First-principles data

[DFT-PBEsol] orthorhombic Cu₃Ge, +2% biaxial strain parallel to (010): calculated electronic band gap = 0.00 eV
[DFT-HSE06] AlIrRuTi in F-43m, No. 216: calculated electronic band gap = 0.95 eV
[DFT-HSE06] Ge₃N₈SiSn₂ in R3m, No. 160, uniaxially strained by +1.5% along [0001], zero transverse strain: calculated electronic band gap = 2.58 eV
[DFT-HSE06] BaO₆Pt₂Zn in Amm2, No. 38: calculated electronic band gap = 2.37 eV
[DFT-PBEsol] Cd2Mg2ZnSe5 in R3m: calculated electronic band gap = 0.98 eV
[B3LYP] Ba3S2Se in P-3m1: calculated electronic band gap = 3.40 eV
[DFT (LDA)] B₂H₂O₃Sn in P31m, No. 157, with the lattice vectors of SnB₂O₃F₂: calculated electronic band gap = 2.44 eV
[DFT-HSE06] Cd₂RhZn₃ in P4/mmm, No. 123: calculated electronic band gap = 0.00 eV
[DFT-HSE06] CN₄Sn₂ in Aea2, No. 41, -1.2% [001] uniaxial strain: calculated electronic band gap = 2.98 eV
[DFT-HSE06] C₃Ga₄ in R-3m, No. 166: calculated electronic band gap = 1.10 eV
[revPBE0] As₅BGa₄ in I-4m2, No. 119: calculated electronic band gap = 1.86 eV
[WC] In2GaAl3N6 in P31m: calculated electronic band gap = 1.62 eV
[DFT-PBEsol] Cd₂Li₂PSb in R3m, No. 160: calculated electronic band gap = 0.00 eV
[vdW-DF-cx+U] AuO₄S in I-4, No. 82: calculated electronic band gap = 0.00 eV
[DFT (LDA)] BaO₃Pd in P6₃mc, No. 186: calculated electronic band gap = 1.50 eV
[DFT-HSE06] Mg₆O₃SSe₂ in P1, No. 1, +1% biaxial strain parallel to (100): calculated electronic band gap = 2.66 eV